{"compound": "FrF3", "space_group": "P212121", "method": "r2SCAN meta-GGA", "valence-band separation E_v1 − E_v2 [eV]": 0.00}
{"compound": "Cs2ZnFe(CN)6", "space_group": "Fm-3m", "method": "r2SCAN meta-GGA", "valence-band separation E_v1 − E_v2 [eV]": 0.00}
{"compound": "C12H12N2O2S2", "space_group": "P-1", "method": "r2SCAN+rVV10", "valence-band separation E_v1 − E_v2 [eV]": 0.07}
{"compound": "C12H14N6Ni", "space_group": "P-1", "method": "r2SCAN+rVV10", "valence-band separation E_v1 − E_v2 [eV]": 0.67}
{"compound": "Na5AtBr4", "space_group": "C2/m", "method": "r2SCAN+rVV10", "valence-band separation E_v1 − E_v2 [eV]": 0.64}
{"compound": "SnGeF6", "space_group": "C2/m", "method": "r2SCAN meta-GGA", "valence-band separation E_v1 − E_v2 [eV]": 1.84}
{"compound": "Fr2PbI2Cl2", "space_group": "I4/mmm", "method": "r2SCAN+rVV10", "valence-band separation E_v1 − E_v2 [eV]": 0.61}
{"compound": "FrKTe5", "space_group": "Cm", "method": "r2SCAN+rVV10", "valence-band separation E_v1 − E_v2 [eV]": 0.77}
{"compound": "MgHgSn2As4", "space_group": "I-4", "method": "r2SCAN+rVV10", "valence-band separation E_v1 − E_v2 [eV]": 0.00}
{"compound": "ScAl3C3", "space_group": "P6_3/mmc", "method": "r2SCAN meta-GGA", "valence-band separation E_v1 − E_v2 [eV]": 0.28}
{"compound": "MoO3", "space_group": "Pm-3m", "method": "r2SCAN meta-GGA", "valence-band separation E_v1 − E_v2 [eV]": 0.00}
{"compound": "TlBiS2", "space_group": "R-3m", "method": "r2SCAN+rVV10", "valence-band separation E_v1 − E_v2 [eV]": 1.68}
{"compound": "Cs2SnF6", "space_group": "P-3m1", "method": "r2SCAN meta-GGA", "valence-band separation E_v1 − E_v2 [eV]": 0.00}
{"compound": "Rb3P2Cl9", "space_group": "P-3m1", "method": "r2SCAN+rVV10", "valence-band separation E_v1 − E_v2 [eV]": 1.70}
{"compound": "Na2GeP2", "space_group": "Ibam", "method": "r2SCAN meta-GGA", "valence-band separation E_v1 − E_v2 [eV]": 0.38}
{"compound": "NaSrCuS2", "space_group": "P2/c", "method": "r2SCAN meta-GGA", "valence-band separation E_v1 − E_v2 [eV]": 0.02}
{"compound": "Ba2Sr2P2O", "space_group": "I4/mmm", "method": "r2SCAN+rVV10", "valence-band separation E_v1 − E_v2 [eV]": 0.00}
{"compound": "C10H10Br4Cl2N2O2U", "space_group": "P-1", "method": "r2SCAN+rVV10", "valence-band separation E_v1 − E_v2 [eV]": 0.01}
{"compound": "Sr6Te3SeS2", "space_group": "C2/m", "method": "r2SCAN+rVV10", "valence-band separation E_v1 − E_v2 [eV]": 0.00}
{"compound": "GeBrCl", "space_group": "P-1", "method": "r2SCAN+rVV10", "valence-band separation E_v1 − E_v2 [eV]": 0.51}
{"compound": "Li3BiO4", "space_group": "P4_2/mnm", "method": "r2SCAN meta-GGA", "valence-band separation E_v1 − E_v2 [eV]": 0.00}
{"compound": "Ba2SrWO6", "space_group": "C2/m", "method": "r2SCAN meta-GGA", "valence-band separation E_v1 − E_v2 [eV]": 0.13}
{"compound": "KH2F3", "space_group": "C2/c", "method": "r2SCAN meta-GGA", "valence-band separation E_v1 − E_v2 [eV]": 0.00}
{"compound": "CaMgF4", "space_group": "C2/c", "method": "r2SCAN meta-GGA", "valence-band separation E_v1 − E_v2 [eV]": 0.03}
{"compound": "CaY2HfO6", "space_group": "R3", "method": "r2SCAN meta-GGA", "valence-band separation E_v1 − E_v2 [eV]": 0.01}
{"compound": "RaC2O4·H2O", "space_group": "C2/m", "method": "r2SCAN meta-GGA", "valence-band separation E_v1 − E_v2 [eV]": 0.00}
{"compound": "Cs3KCdCl6", "space_group": "R-3c", "method": "r2SCAN+rVV10", "valence-band separation E_v1 − E_v2 [eV]": 0.00}
{"compound": "Tl2ZrI2Br4", "space_group": "C2/m", "method": "r2SCAN+rVV10", "valence-band separation E_v1 − E_v2 [eV]": 0.10}
{"compound": "Tl6SeI4", "space_group": "P4/mnc", "method": "r2SCAN+rVV10", "valence-band separation E_v1 − E_v2 [eV]": 0.33}
{"compound": "RbHg3F7", "space_group": "C2/m", "method": "r2SCAN meta-GGA", "valence-band separation E_v1 − E_v2 [eV]": 0.15}
{"compound": "Fr4US5", "space_group": "I4", "method": "r2SCAN+rVV10", "valence-band separation E_v1 − E_v2 [eV]": 0.47}
{"compound": "CsRbCaH4", "space_group": "I4mm", "method": "r2SCAN meta-GGA", "valence-band separation E_v1 − E_v2 [eV]": 0.19}